We ran HSE06 on Ga4PAsSb2 (R3m, rhombohedral) (pressure: 4.5 GPa) (remark: doubtful) and found that its calculated min. direct gap is 0.269 eV.
We ran r2SCAN+D3(BJ) on Ca2GaSbO6 (I4/m, tetragonal) and found that its calculated band gap Eg is 3.19 eV.
We ran GGA-PBEsol on Ta7Mo (Cmmm) and found that its elastic Debye temperature θD is 264.4 K.
When SrLaPd2As2 (P-3m1, trigonal) is calculated with r²SCAN, the ΔEf is -1.27 eV/atom.
When Cs2SnBrI3 (Immm) is calculated with r2SCAN+D3(BJ)-ATM, the average electron effective mass is 0.14 m_e.
When K2Li2HfTe4 (C222, orthorhombic) is calculated with rev-vdW-DF2, the mean atomic volume is 33.9 Å³/atom.
We ran vdW-DF3-opt2 on NbTa2 (Fd-3m, cubic) and found that its D(E) averaged from about 0.4 eV below to about 0.4 eV above EF is 1.099 states/eV per atom.
We ran HSE06 on PbCdSn2Se4 (C2/m, monoclinic) and found that its mean atomic volume is 26.9 Å³/atom.